Simulation summary

A15 V3Sn (Pm-3n, cubic) (-1.5% biaxial strain in the (111) plane) was studied in PBEsol+DMFT, where its max. long-lived d moment (PM state) equals 0.380 Bohr magnetons, its largest instantaneous d-shell moment m_inst equals 1.951 Bohr magnetons and its mass enhancement m*/m equals 1.400.